Calculated properties

Within r2SCAN with HSE06 band edges, the N vacancy (V_N) in magnesium germanium nitride [Cm] (Wyckoff site 2a, x = 0.44, y = 0, z = 0.8) (remark: further charges may be stable) is found to have an emission linewidth at 300 K for hole capture by the 0 charge state of 0.49 eV.

Within r2SCAN+rVV10 with HSE06 band edges, the Cd vacancy (V_Cd) in Cd₂ZnSe₂S [Cmc2₁] (remark: further charges may be stable) is found to have an emission FWHM at 300 K for electron capture in charge state -1 of 0.37 eV.